Relaxed structures from a DFT study of interstitial Al at the Si core of the Lomer edge dislocation in SiC (F-43m)

They can include metastable forms and reference structures, such as a clean host or a free molecule. Learned potentials proposed many of the starting structures, and made any amorphous part.

The defect in the dipole's cell (AlC280Si280, charge +2, net moment 1 μB), relaxed in r2SCAN:
561
Lattice="15.3561 -15.482 -1.5404 15.3562 15.482 1.5401 0 0 12.3218" pbc="T T T"
Si 15.294 -13.82 0.001
C 16.948 -12.72 0.002
C 13.903 -12.649 0
Si 15.735 -9.392 0.002
Si 18.808 -9.429 0.009
Si 12.729 -9.316 -0.001
Si 9.724 -9.204 -0.001
C 14.268 -8.26 0
C 17.302 -8.298 0.004
C 20.417 -8.344 0.011
C 8.185 -8.187 -0.001
C 11.264 -8.201 -0.002
Si 6.65 -5.152 -0.002
Si 9.725 -5.158 -0.003
Si 12.743 -5.078 -0.001
Si 15.747 -5 0.002
Si 18.829 -4.95 0.005
Si 21.971 -4.882 0.004
Si 25.119 -4.885 0.003
C 8.189 -4.159 -0.006
C 11.202 -4.059 -0.003
C 5.186 -4.037 -0.003
C 14.182 -3.923 0.003
C 17.228 -3.868 0.003
C 20.349 -3.796 0.003
C 26.743 -3.798 0.002
C 23.546 -3.699 0.002
Si 7.039 -0.99 -0.001
Si 9.364 -1.033 -0.002
Si 4.143 -0.672 0.011
Si 12.279 -0.727 0.014
Si 1.097 -0.585 0.004
Si 15.297 -0.603 0
Si 18.382 -0.524 0
Si 28.715 -0.519 0.001
Si 21.563 -0.368 0
Si 25.531 -0.366 0
C 15.054 -14.906 1.541
Si 14.062 -11.562 1.54
Si 17.107 -11.627 1.542
C 18.747 -10.555 1.544
C 15.653 -10.485 1.541
C 12.669 -10.369 1.539
Si 8.184 -7.178 1.538
Si 11.268 -7.184 1.538
Si 14.286 -7.196 1.539
Si 17.324 -7.192 1.543
Si 20.431 -7.2 1.547
Si 23.543 -7.215 1.544
C 6.641 -6.162 1.538
C 9.73 -6.167 1.537
C 12.776 -6.118 1.537
C 15.79 -6.087 1.54
C 18.868 -6.076 1.544
C 21.991 -6.043 1.544
Si 8.187 -3.16 1.535
Si 5.251 -2.996 1.539
Si 11.135 -3.022 1.537
Si 14.07 -2.844 1.542
Si 17.117 -2.767 1.541
Si 20.27 -2.671 1.541
Si 26.824 -2.671 1.541
Si 23.548 -2.541 1.542
C 6.777 -2.018 1.529
C 9.613 -2.044 1.532
C 3.919 -1.752 1.545
C 12.477 -1.787 1.545
C 15.486 -1.683 1.54
C 18.575 -1.618 1.54
C 28.518 -1.615 1.541
C 21.781 -1.484 1.541
C 25.312 -1.484 1.541
Si 10.18 1.422 1.526
Si 3.019 1.602 1.545
Si 13.358 1.585 1.536
Si 16.439 1.656 1.538
Si 19.45 1.757 1.539
Si 27.638 1.758 1.54
Si 22.256 2.086 1.539
Si 24.83 2.086 1.539
C 8.155 2.401 1.53
C 11.613 2.645 1.534
C 4.753 2.666 1.545
C 14.778 2.752 1.537
C 17.825 2.83 1.539
C 20.704 3.052 1.539
C 26.381 3.051 1.539
C 23.542 3.324 1.539
Si 9.741 5.928 1.539
Si 12.905 6.035 1.538
Si 15.989 6.088 1.54
Si 18.997 6.168 1.54
Si 22.002 6.278 1.539
C 8.18 7.1 1.544
C 11.291 7.109 1.538
C 14.417 7.173 1.539
C 17.458 7.224 1.54
C 20.462 7.283 1.54
Si 18.998 10.421 1.539
Si 12.902 10.526 1.542
Si 15.993 10.492 1.541
C 14.508 11.617 1.542
C 17.563 11.579 1.543
Si 6.204 1.45 1.551
Si 6.597 5.962 1.555
Si 15.297 -13.82 3.081
C 16.953 -12.72 3.083
C 13.905 -12.649 3.081
Si 15.738 -9.394 3.079
Si 18.816 -9.436 3.081
Si 12.73 -9.316 3.078
Si 9.724 -9.204 3.078
C 20.427 -8.356 3.085
C 14.27 -8.262 3.078
C 17.307 -8.303 3.08
C 8.184 -8.187 3.078
C 11.264 -8.201 3.077
Si 6.647 -5.15 3.078
Si 9.722 -5.156 3.075
Si 12.74 -5.077 3.075
Si 15.745 -4.999 3.078
Si 18.827 -4.949 3.079
Si 21.971 -4.882 3.081
Si 25.119 -4.885 3.082
C 8.185 -4.159 3.075
C 11.2 -4.06 3.073
C 5.182 -4.038 3.08
C 14.179 -3.923 3.075
C 17.225 -3.866 3.078
C 20.348 -3.795 3.08
C 26.743 -3.798 3.081
C 23.546 -3.699 3.081
Si 7.039 -1.018 3.079
Si 9.342 -1.036 3.072
Si 4.16 -0.671 3.084
Si 12.225 -0.693 3.071
Si 1.107 -0.584 3.082
Si 15.276 -0.595 3.077
Si 18.373 -0.522 3.079
Si 28.72 -0.518 3.081
Si 21.56 -0.367 3.08
Si 25.532 -0.366 3.081
C 5.885 0.387 3.087
C 10.494 0.37 3.07
C 2.783 0.519 3.084
C 13.595 0.504 3.076
C 16.679 0.57 3.079
C 19.771 0.672 3.08
C 27.318 0.672 3.081
C 22.727 1.069 3.08
C 24.361 1.069 3.08
Si 8.18 3.573 3.087
Si 4.888 3.77 3.086
Si 11.477 3.757 3.076
Si 14.62 3.849 3.077
Si 17.666 3.919 3.079
Si 20.612 4.102 3.079
Si 26.472 4.102 3.079
Si 23.542 4.288 3.079
C 6.587 4.778 3.088
C 9.776 4.763 3.084
C 12.976 4.914 3.078
C 16.073 4.993 3.079
C 19.057 5.113 3.08
C 22.013 5.275 3.079
C 25.069 5.274 3.079
Si 11.289 8.266 3.081
Si 14.405 8.287 3.08
Si 17.447 8.293 3.08
Si 20.46 8.303 3.079
C 9.741 9.435 3.083
C 12.858 9.395 3.081
C 15.941 9.4 3.081
C 18.958 9.377 3.079
Si 14.622 12.719 3.082
Si 17.678 12.662 3.084
C 16.253 13.81 3.083
C 15.05 -14.906 4.622
Si 14.059 -11.561 4.62
Si 17.099 -11.626 4.621
C 15.649 -10.483 4.62
C 18.737 -10.549 4.622
C 12.668 -10.368 4.619
Si 8.184 -7.178 4.618
Si 11.267 -7.184 4.616
Si 14.285 -7.197 4.616
Si 17.323 -7.192 4.616
Si 20.425 -7.192 4.615
Si 23.54 -7.208 4.621
C 6.64 -6.162 4.619
C 9.729 -6.167 4.616
C 12.775 -6.119 4.614
C 15.791 -6.089 4.615
C 18.865 -6.072 4.616
C 21.988 -6.04 4.621
Si 8.187 -3.164 4.616
Si 5.251 -2.999 4.622
Si 11.135 -3.026 4.609
Si 14.072 -2.846 4.609
Si 17.118 -2.769 4.617
Si 20.27 -2.671 4.62
Si 26.824 -2.671 4.621
Si 23.548 -2.541 4.621
C 6.776 -2.024 4.626
C 9.615 -2.048 4.612
C 3.922 -1.752 4.624
C 12.474 -1.787 4.599
C 15.486 -1.685 4.615
C 18.575 -1.618 4.619
C 28.519 -1.615 4.621
C 21.781 -1.484 4.62
C 25.312 -1.484 4.621
Si 6.21 1.445 4.623
Si 10.17 1.431 4.603
Si 3.024 1.601 4.622
Si 13.357 1.586 4.614
Si 16.439 1.656 4.618
Si 19.45 1.757 4.62
Si 27.639 1.758 4.62
Si 22.256 2.086 4.62
Si 24.831 2.086 4.62
C 8.178 2.394 4.647
C 11.612 2.646 4.619
C 4.761 2.662 4.627
C 14.777 2.752 4.619
C 17.825 2.83 4.619
C 20.704 3.051 4.62
C 26.382 3.051 4.62
C 23.543 3.324 4.62
Si 6.614 5.944 4.626
Si 9.746 5.93 4.626
Si 12.908 6.037 4.618
Si 15.991 6.089 4.619
Si 18.998 6.168 4.619
Si 22.002 6.279 4.619
C 8.185 7.096 4.628
C 11.294 7.11 4.626
C 14.419 7.174 4.62
C 17.459 7.225 4.62
C 20.463 7.284 4.619
Si 18.997 10.422 4.62
Si 12.903 10.526 4.621
Si 15.993 10.493 4.621
C 14.508 11.617 4.622
C 17.562 11.579 4.622
C 11.203 -4.063 6.149
C 14.187 -3.93 6.145
Si 9.359 -1.046 6.144
Si 12.285 -0.739 6.131
C 10.564 0.321 6.113
Si 11.489 3.761 6.147
Si 15.283 -13.82 6.162
C 16.928 -12.717 6.163
C 13.896 -12.649 6.161
Si 15.731 -9.391 6.159
Si 18.8 -9.425 6.157
Si 12.727 -9.315 6.159
Si 9.723 -9.204 6.159
C 14.265 -8.259 6.158
C 17.297 -8.296 6.158
C 20.403 -8.329 6.153
C 8.184 -8.186 6.158
C 11.262 -8.2 6.157
Si 6.649 -5.154 6.16
Si 9.724 -5.16 6.156
Si 12.745 -5.081 6.153
Si 15.75 -5.004 6.152
Si 18.829 -4.951 6.158
Si 21.971 -4.882 6.161
Si 25.119 -4.884 6.162
C 8.188 -4.161 6.159
C 5.187 -4.036 6.167
C 17.229 -3.869 6.156
C 20.349 -3.796 6.16
C 26.743 -3.797 6.162
C 23.546 -3.699 6.162
Si 7.044 -1.004 6.157
Si 4.149 -0.674 6.16
Si 1.102 -0.585 6.161
Si 15.3 -0.607 6.155
Si 18.383 -0.525 6.159
Si 28.718 -0.519 6.161
Si 21.564 -0.368 6.16
Si 25.532 -0.366 6.161
C 5.872 0.39 6.169
C 2.776 0.518 6.164
C 13.623 0.49 6.152
C 16.693 0.567 6.158
C 19.777 0.67 6.16
C 27.316 0.672 6.161
C 22.729 1.069 6.16
C 24.362 1.069 6.16
Si 8.156 3.564 6.184
Si 4.87 3.777 6.16
Si 14.628 3.85 6.155
Si 17.67 3.92 6.159
Si 20.614 4.103 6.16
Si 26.471 4.102 6.159
Si 23.542 4.289 6.16
C 9.77 4.746 6.187
C 6.577 4.779 6.178
C 12.979 4.917 6.159
C 16.076 4.996 6.159
C 19.059 5.114 6.159
C 22.014 5.275 6.159
C 25.069 5.275 6.159
Si 11.29 8.27 6.163
Si 14.405 8.287 6.16
Si 17.447 8.294 6.161
Si 20.46 8.303 6.16
C 9.74 9.437 6.162
C 12.858 9.397 6.162
C 15.942 9.4 6.161
C 18.958 9.378 6.162
Si 14.623 12.719 6.161
Si 17.679 12.662 6.162
C 16.256 13.811 6.162
C 15.041 -14.907 7.702
Si 14.049 -11.561 7.701
Si 17.076 -11.623 7.704
C 15.634 -10.478 7.701
C 18.704 -10.533 7.702
C 12.662 -10.367 7.7
Si 8.185 -7.179 7.699
Si 11.269 -7.185 7.698
Si 14.285 -7.196 7.698
Si 17.32 -7.19 7.7
Si 20.422 -7.189 7.702
Si 23.535 -7.205 7.705
C 6.641 -6.164 7.7
C 9.731 -6.168 7.697
C 12.776 -6.117 7.696
C 15.789 -6.085 7.697
C 18.863 -6.072 7.701
C 21.985 -6.038 7.703
Si 8.193 -3.175 7.7
Si 5.254 -2.999 7.707
Si 11.157 -3.042 7.688
Si 14.099 -2.868 7.683
Si 17.13 -2.775 7.698
Si 20.275 -2.673 7.701
Si 26.823 -2.671 7.702
Si 23.548 -2.541 7.702
C 9.623 -2.056 7.684
C 6.798 -2.007 7.711
C 3.925 -1.751 7.705
C 12.514 -1.82 7.668
C 15.504 -1.693 7.695
C 18.585 -1.621 7.699
C 28.517 -1.616 7.701
C 21.785 -1.485 7.701
C 25.312 -1.484 7.701
Si 10.56 1.269 7.656
Si 6.085 1.468 7.69
Si 2.986 1.603 7.703
Si 13.448 1.556 7.697
Si 16.466 1.65 7.699
Si 19.459 1.755 7.7
Si 27.634 1.758 7.701
Si 22.259 2.086 7.7
Si 24.83 2.086 7.7
C 4.69 2.682 7.709
C 11.696 2.659 7.698
C 14.813 2.757 7.698
C 17.838 2.832 7.7
C 20.709 3.053 7.7
C 26.379 3.052 7.7
C 23.543 3.325 7.7
Si 9.736 5.942 7.707
Si 6.575 5.995 7.688
Si 12.904 6.039 7.7
Si 15.99 6.09 7.699
Si 18.998 6.168 7.7
Si 22.002 6.279 7.699
C 8.173 7.108 7.704
C 11.289 7.113 7.706
C 14.416 7.174 7.701
C 17.458 7.225 7.7
C 20.462 7.284 7.7
Si 18.998 10.422 7.704
Si 12.903 10.527 7.702
Si 15.994 10.492 7.702
C 14.509 11.617 7.702
C 17.564 11.58 7.702
C 7.946 2.438 7.815
Si 15.273 -13.819 9.243
C 16.904 -12.716 9.244
C 13.887 -12.648 9.241
Si 15.728 -9.39 9.242
Si 18.795 -9.423 9.249
Si 12.726 -9.315 9.24
Si 9.723 -9.204 9.24
C 14.264 -8.258 9.24
C 17.294 -8.294 9.244
C 8.184 -8.186 9.24
C 11.262 -8.2 9.239
Si 6.65 -5.157 9.241
Si 9.729 -5.163 9.238
Si 12.747 -5.081 9.237
Si 15.75 -5.003 9.24
Si 18.83 -4.951 9.243
Si 21.97 -4.882 9.244
Si 25.118 -4.884 9.244
C 8.191 -4.164 9.239
C 11.206 -4.061 9.236
C 5.187 -4.038 9.243
C 14.187 -3.925 9.237
C 17.231 -3.87 9.241
C 20.35 -3.796 9.242
C 26.743 -3.797 9.242
C 23.546 -3.699 9.243
Si 9.469 -1.099 9.228
Si 6.979 -1.024 9.25
Si 12.38 -0.793 9.214
Si 1.09 -0.589 9.244
Si 15.33 -0.615 9.239
Si 18.394 -0.527 9.24
Si 28.713 -0.52 9.242
Si 21.567 -0.368 9.241
Si 25.531 -0.366 9.241
C 10.728 0.235 9.183
C 2.76 0.521 9.246
C 13.672 0.478 9.238
C 16.715 0.564 9.239
C 19.786 0.67 9.241
C 27.312 0.671 9.241
C 22.731 1.069 9.241
C 24.362 1.069 9.241
Si 4.814 3.796 9.248
Si 14.631 3.848 9.241
Si 17.672 3.919 9.24
Si 20.614 4.103 9.24
Si 26.467 4.103 9.24
Si 23.541 4.289 9.24
C 6.481 4.887 9.238
C 12.969 4.916 9.24
C 16.076 4.997 9.24
C 19.06 5.115 9.24
C 22.014 5.276 9.24
C 25.067 5.276 9.239
Si 11.288 8.272 9.244
Si 14.404 8.288 9.241
Si 17.446 8.292 9.241
Si 20.459 8.301 9.241
C 9.738 9.438 9.243
C 12.858 9.398 9.242
C 15.941 9.4 9.242
C 18.957 9.375 9.242
Si 14.621 12.718 9.242
Si 17.676 12.658 9.243
C 16.254 13.81 9.242
C 20.399 -8.328 9.252
Si 4.112 -0.687 9.25
C 5.863 0.422 9.261
Si 11.483 3.749 9.251
Si 7.995 3.767 9.265
C 9.729 4.761 9.255
Al 8.366 1.268 9.444
C 15.044 -14.907 10.783
Si 14.054 -11.561 10.782
Si 17.087 -11.624 10.786
C 15.641 -10.48 10.783
C 18.719 -10.539 10.79
C 12.664 -10.367 10.781
Si 8.185 -7.179 10.78
Si 11.269 -7.185 10.78
Si 14.285 -7.196 10.781
Si 17.321 -7.19 10.786
Si 20.423 -7.19 10.793
Si 23.537 -7.206 10.789
C 6.641 -6.165 10.781
C 9.732 -6.168 10.779
C 12.776 -6.116 10.78
C 15.789 -6.085 10.783
C 18.863 -6.071 10.787
C 21.986 -6.038 10.787
Si 8.194 -3.171 10.777
Si 5.253 -3 10.782
Si 11.154 -3.036 10.779
Si 14.091 -2.858 10.784
Si 17.129 -2.774 10.783
Si 20.275 -2.673 10.783
Si 26.823 -2.672 10.783
Si 23.548 -2.541 10.783
C 6.794 -2.011 10.779
C 9.623 -2.047 10.779
C 3.922 -1.753 10.789
C 12.501 -1.802 10.784
C 15.503 -1.692 10.782
C 18.584 -1.621 10.782
C 28.516 -1.616 10.783
C 21.785 -1.485 10.782
C 25.311 -1.484 10.782
Si 10.54 1.251 10.761
Si 6.015 1.515 10.831
Si 2.96 1.61 10.79
Si 13.437 1.567 10.781
Si 16.465 1.652 10.78
Si 19.459 1.756 10.781
Si 27.63 1.758 10.782
Si 22.258 2.086 10.781
Si 24.829 2.086 10.781
C 7.692 2.579 10.758
C 11.724 2.639 10.775
C 4.618 2.694 10.791
C 14.818 2.753 10.778
C 17.84 2.832 10.78
C 20.709 3.053 10.781
C 26.376 3.053 10.781
C 23.542 3.325 10.78
Si 9.733 5.944 10.792
Si 6.57 5.997 10.805
Si 12.902 6.039 10.783
Si 15.989 6.089 10.782
Si 18.997 6.168 10.781
Si 22.002 6.279 10.78
C 8.17 7.11 10.788
C 11.288 7.115 10.783
C 14.415 7.174 10.781
C 17.458 7.224 10.781
C 20.462 7.283 10.781
Si 18.997 10.42 10.782
Si 12.903 10.527 10.783
Si 15.993 10.492 10.782
C 14.508 11.617 10.783
C 17.563 11.579 10.783
C 10.595 0.309 12.342
C 5.851 0.395 12.329
C 2.765 0.517 12.325
C 13.629 0.491 12.32
C 16.695 0.567 12.32
C 19.778 0.671 12.321
C 27.314 0.672 12.322
C 22.728 1.069 12.321
C 24.361 1.069 12.321
Si 8.086 3.595 12.335
Si 11.482 3.748 12.322
Si 4.843 3.79 12.339
Si 14.626 3.848 12.321
Si 17.67 3.919 12.321
Si 20.613 4.103 12.321
Si 26.469 4.103 12.321
Si 23.541 4.289 12.321
C 9.752 4.743 12.304
C 6.541 4.817 12.339
C 12.973 4.913 12.318
C 16.075 4.995 12.321
C 19.058 5.114 12.321
C 22.013 5.275 12.321
C 25.068 5.275 12.32
Si 11.289 8.271 12.324
Si 14.404 8.287 12.322
Si 17.446 8.292 12.322
Si 20.459 8.301 12.321
C 9.739 9.438 12.325
C 12.858 9.398 12.323
C 15.941 9.4 12.322
C 18.957 9.375 12.322
Si 14.62 12.718 12.324
Si 17.674 12.657 12.326
C 16.253 13.809 12.324
